Simulation summary

1. Na5MoNO4 [Cmcm], S substituting for N, 1 in 4: r2SCAN substitution energy -0.30 eV